First-principles data

compound	space group	case	functional	result
HfPtS₄	P2/m	[100] axis strained by +2%, remaining dimensions unchanged	PBE+D3(BJ)	elastic strain energy 0.787 meV/atom; uniaxial stress (+ tensile, − compressive) 0.730 GPa
C₂TaW	R-3m	+1.2% [0001] uniaxial strain	PET-OMat-S (machine-learned potential)	elastic strain energy 1.918 meV/atom; uniaxial stress (+ tensile, − compressive) 4.552 GPa
Nb₆Zn₇	R-3m	-4.5% biaxial strain parallel to (0001)	SevenNet-0 (machine-learned potential)	elastic strain energy 36.06 meV/atom; average of the two in-plane principal stresses (tension taken as positive) -9.187 GPa
HfTiBN	R3m	-1% biaxial strain in the (0001) plane	PET-MAD-S 1.6 (machine-learned potential)	elastic strain energy 3.205 meV/atom; average of the two in-plane principal stresses (tension taken as positive) -4.535 GPa
Ga₃InO₆	Cm	-1% [100] uniaxial strain	vdW-DF2	elastic strain energy 0.429 meV/atom; uniaxial stress (+ tensile, − compressive) -1.091 GPa
PtSi₂Zr	Pmn2₁	-2.4% biaxial strain parallel to (010)	PET-OMat-S (machine-learned potential)	elastic strain energy 14.20 meV/atom; average of the two in-plane principal stresses (tension taken as positive) -5.956 GPa
CdMgO₄Zn₂	P3m1	-2.25% biaxial strain parallel to (0001)	MACE-MPA-0 (machine-learned potential)	elastic strain energy 6.948 meV/atom; average of the two in-plane principal stresses (tension taken as positive) -3.828 GPa
C₄HfSi₂Ti	P3m1	+3% biaxial strain parallel to (0001)	vdW-DF-cx	elastic strain energy 23.44 meV/atom; average of the two in-plane principal stresses (tension taken as positive) 9.715 GPa